Simulation summary

Calculations on the reaction N-H* + MoCl5 → N-MoCl4* + HCl at a full inhibitor layer of trichloro(propyl)silane (bound by Si(nPr)Cl3 + H* → SiC3H7Cl2* + HCl; 2.6 per nm²) on amorphous Si3N4 film surface with NH2 and NH site densities of 4.3 and 4.3 nm⁻², respectively (1.16 nm² cell, gas at 10 Pa) with transition-state theory on HSE06-D3(BJ)//r2SCAN+rVV10 (remark: not checked against measurements; from a constrained structure, not a true saddle; its edge-sharing tetrahedra may be unusually reactive; its electronic state is in doubt; one patch of a glass that a learned potential made; the slab has a lower form; with estimated vibrations) yield an Arrhenius parameter Ea for the rate constant from the adsorbed state at 400 °C of 1.56 eV and a log k (base 10, k in s⁻¹) for the surface reaction from the adsorbed state at 400 °C of -1.0.
Calculations on the reaction O-H* + BuCHCH2 → O-(BuCHCH2·H)* (BuCHCH2 = 1-hexene) on methyl-terminated amorphous SiO2 with residual OH (2.8 Si-CH3 and 1.4 OH per nm²), a model of SiOCH (1.45 nm² cell, gas at 10 Pa) with transition-state theory on r2SCAN+rVV10 (remark: this method missed its lab check on sticking probabilities; one patch of a glass that a learned potential made; the slab may have a lower form) yield an Arrhenius parameter Ea for the rate constant from the adsorbed state at 250 °C of 1.74 eV, a log10 of the first-order pre-exponential factor for reaction of the adsorbed species in s⁻¹ at 250 °C of 11.6, a log k (base 10, k in s⁻¹) for the surface reaction from the adsorbed state at 250 °C of -5.2, a log10 kr (reverse reaction, kr in s⁻¹) at 250 °C of -7.3 and a lg of the reactive collision probability at the surface at 250 °C of -16.9.
With transition-state theory on rev-vdW-DF2//r2SCAN+rVV10, we obtain for the reaction NMe3 → C3H8N* + H* (by C-H scission; NMe3 = trimethylamine) on bare W(110) surface (1.13 nm² cell, gas at 10 Pa) (remark: this method missed its lab check on sticking probabilities) an Arrhenius parameter Ea for the rate constant from the adsorbed state at 250 °C of 0.42 eV, a log k (base 10, k in s⁻¹) for the surface reaction from the adsorbed state at 250 °C of 8.4, a log10 kr (reverse reaction, kr in s⁻¹) at 250 °C of -0.3 and a lg of the reactive collision probability at the surface at 250 °C of 0.0.
With transition-state theory on HSE06-D3(BJ)//r2SCAN+rVV10, we obtain for the reaction [C4H9S]* + Hf(MeCp)2Me2 → Me* + [C4H9S]Hf(MeCp)2Me (Hf(MeCp)2Me2 = dimethylbis(methylcyclopentadienyl)hafnium) at a full inhibitor layer of butanethiol (bound by BuSH + OH* → C4H9S* + H2O; 3.3 per nm²) on amorphous HfO2 with 6.7 OH per nm² (1.19 nm² cell, gas at 10 Pa) (remark: not checked against measurements; an unconfirmed saddle; one patch of a glass that a learned potential made; with estimated vibrations) an Arrhenius parameter Ea for the rate constant from the adsorbed state at 250 °C of 1.45 eV, a log k (base 10, k in s⁻¹) for the surface reaction from the adsorbed state at 250 °C of -3.1 and a lg of the reactive collision probability at the surface at 250 °C of -14.4.
With transition-state theory on rev-vdW-DF2//r2SCAN+rVV10, we obtain for the reaction Ru(dmbd)(CO)3 → Ru(dmbd)(CO)2* + CO* (Ru(dmbd)(CO)3 = tricarbonyl(2,3-dimethylbutadiene)ruthenium) on 0.25 ML O(hcp)/Ru(0001) in the (2×2) phase (1.01 nm² cell, gas at 10 Pa) (remark: this method missed its lab check on sticking probabilities) an Arrhenius parameter Ea for the rate constant from the adsorbed state at 250 °C of 0.37 eV, a log k (base 10, k in s⁻¹) for the surface reaction from the adsorbed state at 250 °C of 9.5, a log10 kr (reverse reaction, kr in s⁻¹) at 250 °C of 7.7 and a log10 of the forward turnover frequency in s⁻¹ at 250 °C, neglecting the reverse reaction of 4.1.